Calculated properties

Compound, Space group, System, Functional, Remark, Result, experimental value
tetragonal Ni2CoMoSi5 (100) surface, "I-4m2, tetragonal", 7.5 Å film, DFT-HSE06, -, electron work function 4.5 eV, -
hexagonal Al2Rh (10-10) surface, "P-62m, hexagonal", 18.4 Å film, DFT-HSE06, -, density of states within about 0.2 eV of the Fermi energy 0.297 states/eV per atom, -
tetragonal MoHf2Ge2, "P4/mbm, tetragonal", -, v2-sregTM, -, density of states within about 0.4 eV of the Fermi energy 0.327 states/eV per atom, -
orthorhombic SnZr3 (001) surface, "Cmcm, orthorhombic", 7.7 Å film, MGGAC, -, electron work function 4.1 eV, -
YLuCl5F, I4mm, -, AM05, doubtful: it includes the strain energy of another functional's geometry, mixing enthalpy with respect to Fm-3m YLuF6 and Fm-3m YLuCl6 14.63 meV/atom, -
tetragonal Mo5V3, "P4/mmm, tetragonal", -, DFT-HSE06, -, density of states within about 0.4 eV of the Fermi energy 0.476 states/eV per atom, -
Al3BP3Sb, Amm2, "Te substituting for Sb, 1 in 4", DFT-r2SCAN, -, length of lattice vector a 3.846 Å; b 7.636 Å; unit cell dimension c 10.92 Å; ⟨d⟩ from the doped site to its 4 NNs 2.560 Å; change in average atomic volume 0.013 %, -
tetragonal Al2Ga5Sb7, "I-4m2, tetragonal", "Sb-site As (site 4 of 4), 1 in 14", PET-OMAD-S+D3(BJ) (machine-learned potential), -, substitutional energy -0.3 eV, -
Fe9Al2In10, C2, -, DFT-r2SCAN, -, heat of formation 0.1 eV/atom, -
tetragonal AgCo5Ti4, "P4/mmm, tetragonal", -, BEEF-vdW, doubtful: it includes the strain energy of another functional's geometry, heat of formation -0.2 eV/atom, -
NbC, P-6m2, -, SevenNet-l3i5 (machine-learned potential), -, compression modulus 302 GPa, "NbC (Fm-3m): bulk modulus 307 GPa (initial value from lattice parameter compression, shock-based marker pressure scale, high-pressure X-ray diffraction)"
orthorhombic Sn2MoReW2, "Cmcm, orthorhombic", -, DFT-PBEsol, -, density of states within about 0.4 eV of the Fermi energy 0.435 states/eV per atom; isotropic shear modulus μ (Hill approximation) 88.23 GPa; Hill Young's modulus E_H 225.4 GPa; Γ-point frequency of the computational cell's topmost phonon branch 236.1 cm⁻¹; mixing enthalpy with respect to I4/mmm WMoSn and I4/mmm WReSn -12.71 meV/atom; VRH Poisson's ratio 0.278, -
CsAcS2, R-3m, -, DFT-r2SCAN, -, heat of formation -2.2 eV/atom, -
Zr6In4AlGa, I4/mmm, -, PET-OMAD-S (machine-learned potential), -, isotropic shear modulus μ (Hill approximation) 49.93 GPa; Hill Young's modulus E_H 128.8 GPa; Γ-point frequency of the computational cell's topmost phonon branch 319.8 cm⁻¹; mixing enthalpy with respect to P4/mmm Zr3In2Al and P4/mmm Zr3In2Ga 2.871 meV/atom; VRH Poisson's ratio 0.289; polycrystalline longitudinal elastic wave velocity v_l 4.728 km/s, -
orthorhombic AgLa2Si3, "Fmmm, orthorhombic", "neutral Si vacancy (site 1 of 2), 24-atom cell", DFT-r2SCAN, -, average nearest-neighbor outward relaxation at the defect site -0.053 Å; displacement d_max of the most displaced host atom 0.084 Å, -
orthorhombic Ga6VTi5, "Immm, orthorhombic", -, DFT-HSE06, -, calculated band gap 0.0 eV, -
orthorhombic Ga3NAsSb (010) surface, "Imm2, orthorhombic", 5.9 Å film, DFT-PBEsol, -, electron work function 4.4 eV, -
hexagonal Au5Lu3, "P-62m, hexagonal", -, OFR2, -, density of states within about 0.4 eV of the Fermi energy 0.513 states/eV per atom, -
monoclinic CaLi2I4 (110) surface, "C2/m, monoclinic", 13.0 Å film, DFT-PBEsol, -, electron affinity 2.7 eV, -
V5Al, C2/m, "Nb substituting for V (site 1 of 3), 1 in 20", optB86b-vdW, -, density of states within about 0.4 eV of the Fermi energy 1.113 states/eV per atom, -
orthorhombic Ni5Co3, "Cmmm, orthorhombic", -, DFT-r2SCAN, -, density of states within about 0.4 eV of the Fermi energy 0.932 states/eV per atom; degree of spin polarisation around E_F -71.80 %; largest local spin magnetic moment μ_spin 1.944 Bohr magnetons, -
Ge2As2Te5, P-3m1, "Sn substituting for Ge, 25% Sn", r²SCAN+rVV10, -, calculated widest DOS gap near the Fermi level E_F 0.201 eV; calculated occupied-unoccupied gap 0.201 eV, -
tetragonal NpSi3, "P4/mmm, tetragonal", "Np-site Hf, 1 in 8", GAM, -, density of states within about 0.4 eV of the Fermi energy 0.973 states/eV per atom; degree of spin polarisation around E_F 9.85 %; largest local spin magnetic moment μ_spin 3.100 Bohr magnetons, -
tetragonal Bi2Pd4Sr, "I4/mcm, tetragonal", -, r²SCAN+SOC, -, density of states within about 0.4 eV of the Fermi energy 0.501 states/eV per atom, -